Calculated properties

According to PBEsol ΔSCF on r²SCAN+rVV10 geometries, an Al atom (bonded to 2 C and Cl, and to F of the surface) of intact adsorbed AlMe2Cl on fluorine-passivated Si(100)-2×1 surface with a single F on every dimer atom (adsorbed at an areal density of 0.85/nm²) (remark: its lab check passed, but had no case like this; its calibration, in a metal, may not carry over; at best metastable, as a reacted form is lower) has a core-level Al 2p3/2 binding energy (from the vacuum level of the adsorbate-free surface, calibrated to one measured line) of 79.38 eV.
According to PBEsol ΔSCF on r²SCAN+rVV10 geometries, a surface Al atom (bonded to 3 O, and to S of the adsorbate; 0.2 Å below the adsorbate-free surface's top heavy atom) beside intact adsorbed EtSH on Al2O3 (amorphous, bare surface) (adsorbed at an areal density of 0.90/nm²) (remark: its lab check passed, but had no case like this; one small patch, and a learned potential made the glass; its calibration, in a metal, may not carry over; at best metastable, as a reacted form is lower) has a core-level Al 2p3/2 binding energy (from the vacuum level of the adsorbate-free surface, calibrated to one measured line) of 79.16 eV.
According to PBEsol ΔSCF on r²SCAN+rVV10 geometries, a surface Al atom (bonded to 3 N, and to N of the adsorbate; 1.7 Å below the adsorbate-free surface's top heavy atom) beside intact adsorbed HNMe2 on AlN(0001) with 75% F coverage relative to the top-layer Al sites (adsorbed at an areal density of 1.00/nm²) (remark: its lab check passed, but had no case like this; the slab has an unscreened polarization field; the slab's own field lowers the top's lines by roughly 0.55 eV against the substrate's; its calibration, in a metal, may not carry over; a bond of the surface opens) has a core-level Al 2p3/2 binding energy (from the vacuum level of the adsorbate-free surface, calibrated to one measured line) of 79.97 eV.
At the RPBE ΔSCF on r²SCAN+rVV10 geometries level, an Al atom (in a molecule with no bond to the surface; bonded to O and 2 C) of intact adsorbed AlMe2(OiPr) on Ru(0001), with a full layer of H in fcc hollows (coverage 0.99 per nm²) (remark: its lab check passed, but had no case like this; its calibration, in a metal, may not carry over; at best metastable, as a reacted form is lower; a charge-transfer final state, so the main line may lie higher) shows a core-level Al 2p3/2 binding energy (from the Fermi level, calibrated to one measured line) of 72.90 eV.
At the r²SCAN ΔSCF on r²SCAN+rVV10 geometries level, an Al atom (in C4H10AlO; bonded to O and C, and to 2 W of the surface) of the adsorbed product of the step AlMe2(OiPr) → AlMe(OiPr)* + Me* on clean (110) surface of tungsten (adsorbed at an areal density of 0.88/nm²) (remark: its lab check passed, but had no case like this; its calibration, in a metal, may not carry over; the product may have lower forms) shows a core-level Al 2p3/2 binding energy (from the Fermi level, calibrated to one measured line) of 72.67 eV.
At the PBEsol ΔSCF on r²SCAN+rVV10 geometries level, an Al atom (bonded to 2 C and Cl, and to N of the surface) of intact adsorbed AlMe2Cl on F- and NH-terminated amorphous Si3N4 (4.3 and 4.3 per nm², respectively) (adsorbed at an areal density of 0.86/nm²) (remark: its lab check passed, but had no case like this; one small patch, and a learned potential made the glass; the surface is metastable, as it has a lower form; its calibration, in a metal, may not carry over) shows a core-level Al 2p3/2 binding energy (from the vacuum level of the adsorbate-free surface, calibrated to one measured line) of 77.67 eV.
According to HSE06 ΔSCF on r²SCAN+rVV10 geometries, an Al atom (bonded to 3 N, and to O of the surface) of intact adsorbed Al(NMe2)3 on hydroxylated (-111) face of monoclinic-phase HfO2 bearing 2.3 terminal and 2.3 bridging OH groups per square nanometer (adsorbed at an areal density of 0.76/nm²) (remark: its lab check passed, but had no case like this; its calibration, in a metal, may not carry over) has a core-level Al 2p3/2 binding energy (from the vacuum level of the adsorbate-free surface, calibrated to one measured line) of 78.29 eV.
According to RPBE ΔSCF on r²SCAN+rVV10 geometries, a surface Al atom (bonded to 2 Al, and to 2 C and 2 Co of the adsorbate; 1.8 Å above the adsorbate-free surface's top heavy atom) beside reacted dicobalt hexacarbonyl tert-butylacetylene (rearranged) on bare Al(111) (coverage 0.91 per nm²) (remark: its lab check passed, but had no case like this; other products may be lower) has a core-level Al 2p3/2 binding energy (from the Fermi level, calibrated to one measured line) of 72.99 eV and a core-level Al 2p3/2 binding-energy shift (relative to the substrate's own line) of 0.35 eV.
At the PBEsol ΔSCF on r²SCAN+rVV10 geometries level, an Al atom (bonded to 2 C and Cl, and to O of the surface) of intact adsorbed AlMe2Cl on ZrO2(-111) (monoclinic, clean surface) (adsorbed at an areal density of 0.75/nm²) (remark: its lab check passed, but had no case like this; its calibration, in a metal, may not carry over) shows a core-level Al 2p3/2 binding energy (from the vacuum level of the adsorbate-free surface, calibrated to one measured line) of 78.13 eV.